Within r²SCAN, ScZr2NiIr2Al3 (Amm2) is found to have a 3d orbital population per Sc atom (occupied states) of 1.8, a centroid of the occupied Sc 3d PDOS (EF = 0) of -2.29 eV, a 4d orbital population per Zr atom (occupied states) of 3.0, a centroid of the occupied Zr 4d PDOS (EF = 0) of -2.72 eV, a 3d orbital population per Ni atom (occupied states) of 8.9 and a centroid of the occupied Ni 3d PDOS (EF = 0) of -2.20 eV. Within r²SCAN, Ti3Cu4Ga2 intermetallic (No. 12) is found to have a NN Cu–Cu separation of 2.41 Å, a dNN(Cu–Ga) of 2.43 Å and a NN Ti–Ti separation of 2.68 Å.